RhPtSi [F-43m, No. 216]
functional: MACE-MPA-0 (machine-learned potential)
remark: without LO-TO splitting
top optical phonon: 324 cm⁻¹

CoMn [Cmmm, No. 65]
functional: LDA
remark: not the ground state
density of states within about 0.2 eV of the Fermi level: 1.714 states/eV per atom
largest spin moment on one atom: 0.001 μB

MnPdLaGe2 [I-4m2, No. 119]
functional: PBEsol
net moment: 0.7 μB per atom

ZrAgKF6 [P312, No. 149], at 10 GPa
functional: LDA
volume: 14 Å³ per atom

AgCuSrGeS3Se [P1, No. 1], at 4 GPa
functional: HSE06
remark: doubtful: this method may have relaxed the cell to another structure than the given one
lowest optical phonon at the zone centre (negative if imaginary): 21.29 cm⁻¹

GaAg2BiS4 [I-4, No. 82]
functional: PBEsol
energy of formation: -0.3 eV per atom

Al4TiSc [F-43m, No. 216]
functional: LDA
density of states within about 0.2 eV of the Fermi level: 0.500 states/eV per atom

Al2AsSb [Pmm2]
functional: r2SCAN
lowest optical phonon at the zone centre (negative if imaginary): 56.10 cm⁻¹
mean lattice thermal conductivity at 300 K: 34.32 W/(m K)
mean lattice thermal conductivity at 300 K with a single isotope of each element: 35.00 W/(m K)